First-principles data

We ran SevenNet-l3i5 (machine-learned potential) on AgCNSe (space group Pnnm) (under biaxial strain of +2.4% in the (010) plane, other dimensions fixed) and found that its energy relative to the unstrained structure is 1.936 meV per atom and its direction-averaged in-plane stress σ_ip (positive for tension) is 0.479 GPa.